Computed values

free-standing (211) slab of antipolar orthorhombic (Pbca) Hf0.5Zr0.5O2 with 2 cation layers, indices defined for lattice constants 10.0, 5.2, 5.1 Å, hafnium and zirconium occupying alternate planes, nothing adsorbed / r2SCAN on r2SCAN+rVV10 geometries (remark: not checked against measurements) / energy of the crystal that it was cut from relative to the bulk monoclinic (P21/c) phase 40.9 meV per cation
unsupported 8-cation-layer (011) slab cleaved from ferroelectric o-ZrO2 (Pca21), polar axis along c, 3 H2O adsorbed on each surface per 38 Å² cell / r2SCAN on r2SCAN+rVV10 geometries (remark: not checked against measurements) / energy of the crystal that it was cut from relative to the bulk monoclinic (P21/c) phase 50.0 meV per cation